Computed values

Q: What does PBE give for ordered In₀.₅Ga₀.₅Se (I222) (-1% biaxial strain in the (001) plane)?
A: The mean atomic volume is 26.4 Å^3/atom.

Task: estimate the PBE result for Fe₂RuBiO₆ (R3) (+3% biaxial strain in the (0001) plane, other dimensions held).
Answer: DOS within ~0.2 eV of E_F 0.518 states/eV per atom, spin polarization P close to the Fermi level -56.89 % and largest local spin magnetic moment μ_spin 3.650 μB

Task: estimate the PBEsol result for ordered Ba₀.₅Sr₀.₅RuO₃ (Amm2) (+1% biaxial strain in the (010) plane, other dimensions held).
Answer: average distance from each atom to its closest neighbor 2.118 angstrom, smallest first-neighbour distance of ruthenium 1.947 angstrom and longest Ru–neighbour distance in the first coordination sphere 2.044 angstrom

Q: What does LDA give for fcc platinum?
A: The compression modulus is 312 GPa.
As measured, it has a bulk modulus of 282.7 GPa (fcc, 300 K).

Q: What does PBEsol give for CdPbTe₂ (R3̄m) (+1.5% biaxial strain in the (0001) plane, other dimensions held)?
A: The calculated E_gap is 0.00 eV.

Q: What does PET-OMAD-S (machine-learned potential) give for SnPb₃Ca₂Sb₂ (P4̄m2) (+0.75% shear strain between [110] and [001])?
A: The strain-induced change in total energy is 0.096 meV/atom and the shear stress component is 0.154 GPa.

Task: estimate the LDA result for LuNbS4 (I-4m2) (at 3 GPa) (remark: doubtful).
Answer: DOS within ~0.2 eV of E_F 0.161 states/eV per atom

Task: estimate the r2SCAN result for Ni₆CoMn (P4/mmm).
Answer: magnetic moment 1.27 μB per atom

Q: What does PET-OMAD-S (machine-learned potential) give for Sn₆Re₆Lu (P6/mmm) (+2.4% biaxial strain in the (0001) plane)?
A: The strain-induced change in total energy is 23.49 meV/atom and the average in-plane normal stress (+ tensile, − compressive) is 8.103 GPa.

Q: What does r2SCAN+rVV10 give for ordered Cd₀.₅Zn₀.₅S₀.₇₅Se₀.₂₅ (P3m1) (+1% biaxial strain in the (0001) plane)?
A: The strain-induced change in total energy is 1.578 meV/atom and the average in-plane normal stress (+ tensile, − compressive) is 1.086 GPa.

Q: What does PBEsol give for In₃Ag₄Au (P6̄m2)?
A: The E_form is 0.05 eV atom⁻¹.

Q: What does MACE-MPA-0+D3(BJ) (machine-learned potential) give for Zn₂Pb₃Mg₃S₈ (C2/m)?
A: The lowest zone-centre optic mode frequency (negative when imaginary) is -32.27 1/cm.

Q: What does GW (G0W0@PBE) give for matlockite-type bismuth oxide iodide?
A: The calculated E_gap is 2.52 eV.
When it is measured, the band gap is 1.8 eV (PbFCl type, approximate).

Q: What does MACE-MPA-0 (machine-learned potential) give for ordered Sr₀.₅Ca₀.₅SnO₃ (Pmma) (Pmma order with 33% unlike pairs)?
A: The E − E(Imm2 ordering) is 2.698 meV/atom.

Task: estimate the PBE result for Al₂GaBN₄ (P3m1) (remark: without LO-TO splitting).
Answer: highest Γ-point phonon frequency 1079 1/cm

Task: estimate the PBEsol result for Zn₃HgMg₂Te₆ (P3m1).
Answer: lattice parameter a 4.425 angstrom, lattice constant c 21.80 angstrom, ρ_calc 5.440 g/cc and average distance from each atom to its closest neighbor 2.680 angstrom